Calculated properties

compound & space group & method & result \\
\hline
TiTaCo & Fddd & r2SCAN & states at Fermi level with spin-orbit coupling 0.97 per eV per atom; cohesive energy with spin-orbit coupling 5.75 eV/atom \\
ZrPt$_{2}$ & I4/mmm, tetragonal & r2SCAN & states at Fermi level with spin-orbit coupling 0.59 per eV per atom; cohesive energy with spin-orbit coupling 6.33 eV/atom \\
Ba$_{3}$HfRu$_{2}$O$_{9}$ & P6$_{3}$/mmc, hexagonal & r2SCAN & states at Fermi level with spin-orbit coupling 0.19 per eV per atom \\
CoInSn & Fddd, orthorhombic & r2SCAN & states at Fermi level with spin-orbit coupling 0.51 per eV per atom \\